Computed values

Within DFT (LDA), SnHf₂N (R3̄m, rhombohedral) (remark: doubtful: it includes the strain energy of another functional's geometry) is found to have a ΔHf of -1.2 eV atom⁻¹.
Within rSCAN, ordered Cd₀.₅Zn₀.₅Al₂O₄ (F4̄3m, cubic) (remark: doubtful: it includes the strain energy of another functional's geometry) is found to have a ΔHf of -2.8 eV atom⁻¹.
Within DFT (r2SCAN), MoTi₂Zn (P4/mmm, tetragonal) is found to have a ΔHf of -0.2 eV atom⁻¹.
Within RPA@r2SCAN, Al₃Ru₂ (P3̄m1, trigonal) is found to have a ΔHf of -0.4 eV atom⁻¹.